Computed values

[r2SCAN] NbLaBa2O6 [#12], -3.6% (001) biaxial strain, out-of-plane dimension fixed: calculated bandgap = 3.64 eV
[PBE] Sn2Cu5Ag [#38]: calculated bandgap = 0.00 eV